Simulation summary

At the HSE06 level, Ca in an interstitial position (Ca_i) in amorphous AlHfO (atomic ratio Al:Hf:O = 25:12.5:62.5) (arithmetic mean over sites) (remark: this method failed its lab check; a learned potential made the glass; the carrier often lies away from the defect) shows a (+/2+) thermodynamic transition level above the valence band edge of 4.81 eV, a (+/2+) thermodynamic transition level below the conduction band edge of 0.92 eV, a (0/+) thermodynamic transition level above the valence band edge of 4.74 eV, a (0/+) thermodynamic transition level below the conduction band edge of 0.99 eV, a (0/2+) thermodynamic transition level above the valence band edge of 4.77 eV and a (0/2+) thermodynamic transition level below the conduction band edge of 0.96 eV.

At the HSE06 level, Sn on Si's site in amorphous Si2N2O (mean over sites) (remark: this method failed its lab check in oxides; a learned potential made the glass) shows a (−/0) thermodynamic transition level above the valence band edge of 3.30 eV, a (−/0) thermodynamic transition level below the conduction band edge of 1.38 eV, a (2−/−) thermodynamic transition level above the valence band edge of 3.04 eV, a (2−/−) thermodynamic transition level below the conduction band edge of 1.65 eV, a (2−/0) thermodynamic transition level above the valence band edge of 3.17 eV and a (2−/0) thermodynamic transition level below the conduction band edge of 1.51 eV.

At the HSE06 level, substitutional Ir on the Al site (IrAl) in amorphous AlO (atomic ratio Al:O = 40:60) (arithmetic mean over sites) (remark: this method failed its lab check; a learned potential made the glass) shows a (+/2+) thermodynamic transition level above the valence band edge of 0.75 eV, a (+/2+) thermodynamic transition level below the conduction band edge of 4.71 eV, a (0/+) thermodynamic transition level above the valence band edge of 2.04 eV, a (0/+) thermodynamic transition level below the conduction band edge of 3.42 eV, a (−/0) thermodynamic transition level above the valence band edge of 3.66 eV and a (−/0) thermodynamic transition level below the conduction band edge of 1.81 eV.

At the HSE06 level, substitutional Bi on the Si site (BiSi) in amorphous Si3N4 (arithmetic mean over sites) (remark: this method failed its lab check in oxides; a learned potential made the glass) shows a (0/+) thermodynamic transition level above the valence band edge of 0.80 eV, a (0/+) thermodynamic transition level below the conduction band edge of 3.41 eV, a (−/0) thermodynamic transition level above the valence band edge of 1.24 eV, a (−/0) thermodynamic transition level below the conduction band edge of 2.97 eV, a (−/+) thermodynamic transition level above the valence band edge of 1.02 eV and a (−/+) thermodynamic transition level below the conduction band edge of 3.19 eV.

At the HSE06 level, substitutional Se on the O site (SeO) in amorphous InO (atomic ratio In:O = 40:60) (arithmetic mean over sites) (remark: this method failed its lab check; a learned potential made the glass; often metastable) shows a (+/2+) thermodynamic transition level above the valence band edge of 2.45 eV and a (+/2+) thermodynamic transition level below the conduction band edge of -0.32 eV.

According to HSE06, Fe in an interstitial position (Fe_i) in amorphous HfO (atomic ratio Hf:O = 33.3:66.7) (arithmetic mean over sites) (remark: this method failed its lab check; a learned potential made the glass) has a (0/+) thermodynamic transition level above the valence band edge of 4.74 eV and a (0/+) thermodynamic transition level below the conduction band edge of 0.91 eV.

At the HSE06 level, electrons trapped by the film itself in amorphous HfSiO4 (mean over sites) (remark: this method failed its lab check; a learned potential made the glass) shows a (−/0) thermodynamic transition level above the valence band edge of 5.36 eV, a (−/0) thermodynamic transition level below the conduction band edge of 0.58 eV, a (2−/−) thermodynamic transition level above the valence band edge of 5.23 eV, a (2−/−) thermodynamic transition level below the conduction band edge of 0.71 eV, a (2−/0) thermodynamic transition level above the valence band edge of 5.29 eV and a (2−/0) thermodynamic transition level below the conduction band edge of 0.64 eV.

According to HSE06, C in an interstitial position (C_i) in amorphous SiO (atomic ratio Si:O = 33.3:66.7) (arithmetic mean over sites) (remark: this method failed its lab check; a learned potential made the glass; HSE06 spreads holes too much in silica) has a (2−/−) thermodynamic transition level above the valence band edge of 7.10 eV, a (2−/−) thermodynamic transition level below the conduction band edge of 0.39 eV, a (0/2+) thermodynamic transition level above the valence band edge of 2.71 eV and a (0/2+) thermodynamic transition level below the conduction band edge of 4.78 eV.